Simulation summary

Task: estimate the harmonic transition-state theory on RPBE//rev-vdW-DF2 result for the elementary step SiH2OC(CF3)(CHC(CF3)(O))* → SiH2* + hfac* over Ir(111) (hfac: hexafluoroacetylacetonate) (remark: further bonds break past the saddle).
Answer: lg(k_rev/s⁻¹) at 300 °C, site-normalised, unit coverages 9.8

Task: estimate the RPBE on r2SCAN geometries result for the recoil ejection of SiH from the surface of Si(111):H (1 H on each outermost Si) (kick 25° from the outward normal at a random open azimuth to the group SiH as a whole, which has 3 Si-Si bonds to the surface and whose Si lies 1.50 Å below the highest atom, 1.15 nm² cell at 0 K) (remark: the same calculation in r2SCAN missed its lab check on differences between elements' cohesive energies).
Answer: neutral SiH removal energy at frozen geometry 6.10 eV

Task: estimate the HSE06 result for interstitial Cl in Si2ON2 (Cmc21) (remark: a lower state may be missing; this method missed its lab check on levels).
Answer: emission linewidth at room temperature for electron capture by the 0 charge state 0.81 eV

Q: What does RPBE//rev-vdW-DF2 give for the reaction SiClOC(CH3)(CHC(CH3)(O))* → acac* + SiCl* on Si-terminated PtSi(011) (axes b < a < c) (acac: acetylacetonate) (remark: not checked against measurements)?
A: The reaction energy with each species adsorbed separately is 0.47 eV.

Task: estimate the r2SCAN on r2SCAN+rVV10 geometries result for a free-standing (011) film of 10 cation layers cut from monoclinic (P21/c) HfO2 (bare) (remark: not checked against measurements).
Answer: specific surface energy (mean of both faces) 1.75 J/m^2, relative energy ΔE referenced to monoclinic P21/c bulk 407.7 meV per cation and magnitude of the vacuum-level offset between the two faces 0.00 eV

Task: estimate the r2SCAN on r2SCAN+rVV10 geometries result for reacted SiMe3(NMe2) (split into C4H12NSi (on Ga and N) and CH3 (on Ga)) on pristine GaN (10-10) facet (adsorbed at an areal density of 1.01/nm²) (remark: other products may be lower).
Answer: change in vacuum level on adsorption (after minus before) -1.07 eV

Q: What does r2SCAN+rVV10 give for the reaction MoOCl4 → MoOCl3* + Cl* at a full inhibitor layer of acetic acid (bound by AcOH → C2H3O2* + ½ H2; 7.4 per nm²) on clean W(110) (1.48 nm² periodic slab model) (remark: not checked against measurements; the inhibitors move aside, over an unknown barrier)?
A: The ΔEr for forming the adsorbed products from the non-interacting reactants is -1.18 eV.

Task: estimate the HSE06 result for Ru on Ga's site in zinc-blende GaP (F-43m).
Answer: free-to-bound emission linewidth at room temperature (hole capture in charge state -1) 0.30 eV

Task: estimate the ωB97X-D3(BJ) result for gaseous HfCl3(O2CH)⁻ (doublet, anion of: trichloro(formato)hafnium).
Answer: Hirshfeld spin population on the formato ligand 0.06

Task: estimate the transition-state theory on optB88-vdW//r2SCAN+rVV10 result for the reaction Ru(tmm)(CO)3 → Ru(tmm)(CO)2* + CO (Ru(tmm)(CO)3 = tricarbonyl(trimethylenemethane)ruthenium) at a full inhibitor layer of acetylacetone (enol) (bound by Hacac + OH* → C5H7O2* + H2O; 3.1 per nm²), less one molecule per cell, on amorphous Ta2O5 surface with an OH density of 4.7 nm⁻² (supercell area 1.27 nm², p_gas = 10 Pa) (remark: not checked against measurements; one patch of a glass that a learned potential made; the slab has a lower form; with estimated vibrations).
Answer: lg(k_des/s⁻¹) for gaseous product desorption, T = 250 °C 12.9

Task: estimate the rev-vdW-DF2 result for Mo(NH3)Cp adsorbed on Mo/N-terminated β-Mo2N(001).
Answer: minimum Mo(ads)-Mo(surf) bond distance 2.66 Å, minimum adsorbate–surface C–Mo distance 2.39 Å, minimum adsorbate–surface H–Mo distance 2.10 Å, longest molybdenum-carbon bond length in the adsorbate 2.38 Å, longest C-C bond length in the adsorbate 1.45 Å and intramolecular Mo–N bond length of the adsorbed species 2.29 Å

Task: estimate the r2SCAN+rVV10 result for WF6 adsorbed on bare β-Ga2O3(010) (coverage 0.73 per nm², intact) (remark: the surface is metastable, as it has a lower form; at best metastable, as a reacted form is lower in r2SCAN+rVV10; a bond of the surface opens).
Answer: total Bader charge summed over the adsorbate atoms, net of nuclear charge -0.50 e and VL shift upon adsorption 0.66 eV

Q: What does a collision-limit estimate on PBE0-D3(BJ) give for the gas-phase reaction GaF3(AsH3) → GaF3 + AsH3 (remark: not checked against measurements)?
A: The maximum possible log10 k∞ at 200 °C, k∞ in s⁻¹ is 8.8, the maximum possible log10 k∞ at 300 °C, k∞ in s⁻¹ is 10.2 and the maximum possible log10 k∞ at 400 °C, k∞ in s⁻¹ is 11.1.

Q: What does ωB97M-V//ωB97X-D3(BJ) give for the gas-phase dissociation AlH2(NEtMe)⁻ → AlH(NEtMe)⁻ + H (remark: not checked against measurements; the ion is at best metastable)?
A: The 0 K dissociation energy is 2.43 eV.

Q: What does r2SCAN give for a Rh-on-Si substitution (RhSi) in ordered Ge0.25Si0.75 (#115) (ordered alloy, Wyckoff position 1c coordinated by 4 Si atoms at 2.36 Å on average)?
A: The shortest Rh–Si separation, defect charge +1 is 2.31 Å, the distance of the Rh atom from the lattice site, charge +1 is 0.08 Å, the shortest Rh–Si separation, defect charge 0 is 2.31 Å, the distance of the Rh atom from the lattice site, charge 0 is 0.10 Å, the shortest Rh–Si separation, defect charge -1 is 2.28 Å and the distance of the Rh atom from the lattice site, charge -1 is 0.27 Å.

Q: What does r2SCAN on HSE06 geometries give for a Ti-on-Zr substitution (TiZr) in monoclinic ZrO2 (charge +2, spin 1, about C1 symmetry, nucleus: Ti with 7 O at 1.89 to 2.17 Å, part of the defect, 2.11 Å from the atom with the most spin) (remark: transition-metal guests' couplings missed their lab check; a lower, rearranged state exists; much of the isotropic part may be the PAW potential's error; the orbital term is left out, and may be large; in a test radical the isotropic part was over 25% off the all-electron value)?
A: The isotropic part of the ⁴⁷Ti hyperfine tensor is 4.93 MHz.

Q: What does PBE0-D3(BJ) give for gaseous AlMe2(SH)?
A: The d(Al-C), centre to ligand is 1.949 Å, the d(Al-S), centre to ligand is 2.196 Å, the IAO net atomic charge on the central aluminum atom is 1.04 e and the central-atom Al charge from Bader charge analysis is 2.28 e.

Task: estimate the PBEsol ΔSCF on HSE06 geometries result for an O atom (bonded to 3 Hf at 2.00 to 2.11 Å; 1.7 Å into the amorphous HfO2 from the interface) in a stack of HfO2/In-terminated InAs(001) (remark: atoms' shifts narrowly missed their lab check; one small model of the interface).
Answer: O 1s XPS peak shift towards higher binding energy from the average position inside the amorphous HfO2 -0.37 eV, O 1s BE shift due to initial-state effects, relative to the average BE inside the a-HfO2 layer -0.30 eV and final-state contribution to the O 1s core-level shift relative to the mean line inside the amorphous HfO2 -0.07 eV

Q: What does r2SCAN give for a Ga atom (bonded to 5 O; 3.38 Å from the defect) at an O vacancy (charge +2; the missing O was bonded to 2 Ga and 1 Zn; nearest metals Ga at 2.3 Å, Zn at 2.6 Å, Ga at 3.0 Å, Ga at 3.4 Å and Zn at 3.4 Å) in amorphous form of InGaZnO4 (remark: not checked against measurements; a learned potential made the glass; without the cell's charged background, about 0.2 eV higher per unit of positive charge; with the core hole its sign may differ)?
A: The initial-state contribution to the Ga 1s binding energy shift from the average over Ga atoms in the defect-free film is 0.20 eV and the initial-state contribution to the Ga 1s binding energy shift, referenced to the same atom with no defect present is 0.06 eV.

Task: estimate the optB88-vdW//rev-vdW-DF2 result for CH3CHCHCH2 adsorbed on Ru(10-15) (remark: the same calculation in rev-vdW-DF2 missed its lab check).
Answer: ΔE_form (ref. CH4(g) and H2(g)) 1.55 eV

Q: What does PBEsol ΔSCF on r2SCAN+rVV10 geometries give for an N atom (in C10H24N3W; bonded to 2 C and W) of the adsorbed product of the step N-H* + W(NtBu)2(NMe2)2 → N-W(NtBu)2(NMe2)* + HNMe2 on NH2/NH-terminated β-Si3N4(0001) with 6.0 NH2 nm⁻² and 6.0 NH nm⁻² (adsorbed at an areal density of 0.67/nm²) (remark: not checked against measurements; the product may have lower forms)?
A: The core-level N 1s binding-energy shift (relative to N bonded to 2 C and W in gaseous W(NtBu)2(NMe2)2) is -0.78 eV.

Q: What does ωB97M-V//ωB97X-D3(BJ) give for the gas-phase dissociative electron attachment e⁻ + SnEtCl → SnEt⁻ + Cl (remark: not checked against measurements)?
A: The thermochemical reaction threshold ΔE(0 K) is 3.12 eV.

Task: estimate the r2SCAN-D4/SMD//B3LYP-D4 with 12 explicit outer waters result for the aqueous equilibrium [Zr(OH)5(H2O)]⁻ ⇌ [Zr(OH)6]²⁻ + H⁺ (remark: the same calculation in ωB97M-V/SMD missed its lab check; the method's mean absolute error on like measurements is 2.6 log units).
Answer: pKa (25 °C) 8.8

Task: estimate the HSE06 + Boltzmann transport with a constant relaxation time result for Y5Al3C4 (#127) (after r2SCAN structural relaxation) (remark: the same calculation in r2SCAN missed its lab check on Hall coefficients for a constant mean free path).
Answer: ordinary low-field Hall coefficient RH for B ∥ a at 295 K (negative for electrons) -5.63 ×10⁻¹⁰ m³/C, ordinary weak-field Hall coefficient at 295 K with the field along the c axis (negative for electron-like carriers) -19.1 ×10⁻¹⁰ m³/C and direction-averaged ordinary low-field Hall coefficient RH at 295 K (negative for electrons) -10.1 ×10⁻¹⁰ m³/C